Simulation summary

At the r2SCAN on HSE06 geometries level, a germanium substitutional on nitrogen (GeN) in gallium mononitride (GaN) (charge +2, spin 3/2, about C3v symmetry, nucleus: Ga with 3 N at 1.90 Å and 1 Ge at 2.41 Å, 2.41 Å from the atom with the most spin) (remark: the isotropic part lacks core polarization; in a test radical the isotropic part was over 25% off the all-electron value) shows an isotropic ⁶⁹Ga hyperfine coupling a of -58.5 MHz and an axial ⁶⁹Ga hyperfine coupling b (A∥ = a + 2b) of 14.8 MHz.